DFT results

Within r2SCAN, the F(i)-Cl(O) associate in monoclinic O2Zr (P21/c) (charge 0, on the O site with 3 Zr at 2.05 to 2.16 Å, atom: Zr with 6 O at 2.05 to 2.34 Å, 1 F at 2.35 Å and 1 Cl at 2.90 Å, 2.2 Å from the defect) is found to have a net Bader charge on Zr in the ground state of 2.66 e and a change in Zr Bader charge relative to the perfect crystal of 0.00 e.